Calculated properties

hexagonal SiBC in P-6m2 / DFT-PBE / density of states within about 0.2 eV of the Fermi level: 0.210 states/eV per atom / mean Fermi velocity: 12.63 10⁵ m/s
AcN in P63mc, -0.75% biaxial strain in the (0001) plane / DFT-r2SCAN / strain normal to the (0001) plane: 1.321 %
orthorhombic ordered Hf₀.₂₅Ti₀.₇₅N in Cmmm, +2% (001) biaxial strain / DFT-PBEsol / volume: 10 Å³/atom
cubic Sr₂TiSnO₆ in Fm-3m, -0.8% strain applied along the [110] axis / DFT-PBE / volume: 13 Å³/atom